Computed values

Hf2TiMo3N6 (space group P1), neutral Mo vacancy (site 3 of 3), 36-atom cell, from the pure elements by MACE-MPA-0 (machine-learned potential) -> formation enthalpy -0.24 eV
ordered Cd₀.₇₅Zn₀.₂₅O (space group Cmmm, #65), neutral Zn on the Cd site (site 1 of 2), 32-atom cell, chemical potentials of the pure elements by r2SCAN -> formation enthalpy -0.35 eV
La₂Pt₄GeSi₃ (space group P4̄m2, #115), neutral La on the Pt site (site 1 of 3), 30-atom cell, chemical potentials of the pure elements by optB88-vdW (remark: doubtful: it includes the strain energy of another functional's geometry) -> formation enthalpy 2.94 eV
In₅GaAs₂Sb₄ (space group P1, #1), neutral As on the Sb site (site 4 of 4), 36-atom cell, chemical potentials of the pure elements by LDA -> formation enthalpy -0.14 eV
ScFeGe (space group P4/nmm, #129), neutral Sc on the Ge site, 24-atom cell, chemical potentials of the pure elements by r2SCAN -> formation enthalpy 3.41 eV
HgCr₂O₄ (space group I4₁/amd, #141), neutral interstitial H, 28-atom cell, chemical potentials of the pure elements by r2SCAN -> formation enthalpy 1.44 eV
Ca₃CuIn₃Si₂ (space group P31m, #157), neutral Si monovacancy, 27-atom cell, chemical potentials of the pure elements by r²SCAN+D3(BJ) -> formation enthalpy 0.82 eV
Mg₃Ni₂Ga (space group Fd3̄m, #227), neutral Mg on the Ni site, 24-atom cell, chemical potentials of the pure elements by SevenNet-l3i5 (machine-learned potential) -> formation enthalpy 1.11 eV
InAlAsSb (space group R3m), neutral In vacancy (next to 1 As and 3 Sb), 32-atom cell, from the pure elements by PBEsol (remark: doubtful) -> formation enthalpy 1.51 eV
KNiRhCl6 (space group P312), neutral Cl interstitial, 27-atom cell, from the pure elements by TM (remark: doubtful: it includes the strain energy of another functional's geometry) -> formation enthalpy 0.73 eV
AlPS₄ (space group C2/m, #12), neutral S monovacancy (3-fold site), 48-atom cell, chemical potentials of the pure elements by BLYP+D3 (remark: doubtful: it includes the strain energy of another functional's geometry) -> formation enthalpy 1.36 eV
CaLaN₄ (space group C2, #5), neutral La monovacancy, 24-atom cell, chemical potentials of the pure elements by PET-OMat-S (machine-learned potential) -> formation enthalpy 3.65 eV
hcp Ba (space group P63/mmc), neutral Ne interstitial, 36-atom cell, from the pure elements by r²SCAN+D3(BJ) (remark: doubtful: it includes the strain energy of another functional's geometry) -> formation enthalpy 0.77 eV
SrAu₄Zn₆ (space group P6̄m2, #187), neutral Zn monovacancy (11-fold site), 33-atom cell, chemical potentials of the pure elements by SevenNet-l3i5 (machine-learned potential) -> formation enthalpy 0.70 eV
La₃Rh₂In₃ (space group P31m, #157), neutral In self-interstitial, 24-atom cell, chemical potentials of the pure elements by HSE06 (remark: doubtful: it includes the strain energy of another functional's geometry) -> formation enthalpy -0.52 eV
W2TiMoSi4 (space group Pmm2), neutral Ti vacancy (next to 6 Si, 2 Ti and 4 W), 32-atom cell, from the pure elements by vdW-DF-cx (remark: doubtful: it includes the strain energy of another functional's geometry) -> formation enthalpy 2.35 eV
Ru₂O₅ (space group C2/m, #12), neutral Ru monovacancy, 28-atom supercell, O-rich conditions by PBEsol -> formation enthalpy 1.49 eV
LaCoC (space group P4₂/mmc, #131), neutral C monovacancy, 24-atom cell, chemical potentials of the pure elements by HSE06 (remark: doubtful: it includes the strain energy of another functional's geometry) -> formation enthalpy -3.23 eV
Ba₂YPdO₆ (space group Fm3̄m, #225), neutral Ba self-interstitial, 40-atom cell, chemical potentials of the pure elements by PBEsol -> formation enthalpy 2.51 eV
Ti₂Zr₂MoC₅ (space group R3m, #160), neutral C monovacancy (site 5 of 5), 40-atom cell, chemical potentials of the pure elements by r2SCAN -> formation enthalpy 0.15 eV
La₃Ru₂Zn₉ (space group C2/m, #12), neutral interstitial O, 28-atom cell, chemical potentials of the pure elements by optB88-vdW (remark: doubtful: it includes the strain energy of another functional's geometry) -> formation enthalpy -3.89 eV
Pd2CuSn (space group Pmmm), neutral Sn-on-Cu antisite (next to 2 Cu, 6 Pd and 4 Sn), 32-atom cell, from the pure elements by r2SCAN -> formation enthalpy 0.76 eV
Zr₅AlSb₃ (space group P6₃/mcm, #193), neutral Sb on the Al site, 36-atom cell, chemical potentials of the pure elements by PBEsol -> formation enthalpy -0.06 eV
CaSnN2 (space group R-3m), neutral Ca-on-Sn antisite, 28-atom cell, from the pure elements by r²SCAN+D3(BJ) (remark: doubtful: it includes the strain energy of another functional's geometry) -> formation enthalpy 1.10 eV
TiPtSi (space group P6₃mc, #186), neutral Pt on the Si site, 36-atom cell, chemical potentials of the pure elements by r2SCAN -> formation enthalpy 0.97 eV
UNi4Zn (space group F-43m), neutral Zn vacancy, 24-atom cell, from the pure elements by r2SCAN -> formation enthalpy 1.34 eV
V₂CoGa (space group P4/mmm, #123), neutral Ga monovacancy, 32-atom cell, chemical potentials of the pure elements by SOGGA11 -> formation enthalpy 2.62 eV
Ga₆N₂P₃As (space group P3m1, #156), neutral N monovacancy (site 1 of 2), 36-atom cell, chemical potentials of the pure elements by r²SCAN+D3(BJ)-ATM -> formation enthalpy 1.63 eV
NbWS3Se (space group Pm), neutral W vacancy, 36-atom cell, from the pure elements by optB88-vdW (remark: doubtful: it includes the strain energy of another functional's geometry) -> formation enthalpy 4.98 eV
ZrVRh₆ (space group P4/mmm, #123), neutral Rh on the vanadium site, 32-atom cell, chemical potentials of the pure elements by r2SCAN -> formation enthalpy 2.22 eV
K₆CdTe₄ (space group P6₃mc, #186), neutral Cd monovacancy, 44-atom cell, chemical potentials of the pure elements by PBEsol -> formation enthalpy 3.22 eV
Ga₂AlPSb₂ (space group I4̄m2, #119), neutral Al monovacancy, 30-atom cell, chemical potentials of the pure elements by vdW-DF2 (remark: doubtful: it includes the strain energy of another functional's geometry) -> formation enthalpy 1.12 eV